Calculated properties

## AlBr3Cl2SeTeY2 (space group C2, monoclinic)
DFT (r2SCAN) results
volume: 34 Å³ per atom

## AsPtSe (space group P213, cubic)
r²SCAN+rVV10 results
volume: 19 Å³ per atom